First-principles data

At the r2SCAN+rVV10 level, adsorption system of HfF₄ on hydroxylated ZrO₂(1̄11) (monoclinic phase), 4.5 bridging OH nm^-2 (intact molecule, surface coverage 0.75 nm^-2) (remark: a bond of the surface opens) shows a shortest bond from adsorbate F to surface Zr of 2.19 Å, a shortest bond from adsorbate Hf to surface O of 2.14 Å, a shortest hydrogen bond (O-H···F, from the surface's H to the acceptor) of 1.78 Å and a largest change in Hf-F bond length on adsorption of 0.155 Å.